First-principles data

Compound; Method; Remark; Result
β-Al0.75In0.25GaO3/β-Al1.25Ga0.75O3 on β-Ga2O3(010); a dielectric-dependent hybrid with spin–orbit coupling; -; "conduction-band edge of β-Al₁.₂₅Ga₀.₇₅O₃ above that of β-Al₀.₇₅In₀.₂₅GaO₃ 0.772 eV; calculated E_g(β-Al₀.₇₅In₀.₂₅GaO₃) 5.541 eV; calculated E_g(β-Al₁.₂₅Ga₀.₇₅O₃) 6.367 eV"
HfTe₃ (001)/HfS₂ (0001) interface; r2SCAN+rVV10 with HSE06 band edges; this method failed a lab check: a barrier's change between two metals on one substrate; "Schottky barrier Φ_n 0.31 eV; Schottky barrier Φ_p 1.54 eV"
triclinic HfZrO₄ (110) [baddeleyite (110)]/GaO₂H (100) heterostructure; r2SCAN+rVV10 with HSE06 band edges; -; "valence-band edge of HfZrO₄ above that of GaO₂H 0.93 eV; conduction-band edge of HfZrO₄ above that of GaO₂H 0.78 eV"
AlN/Al0.0625Ga0.9375N on AlN(0001); HSE06 with spin–orbit coupling; -; "conduction-band edge of Al₀.₀₆₂₅Ga₀.₉₃₇₅N above that of AlN -1.347 eV; calculated E_g(AlN) 5.636 eV; calculated E_g(Al₀.₀₆₂₅Ga₀.₉₃₇₅N) 3.453 eV"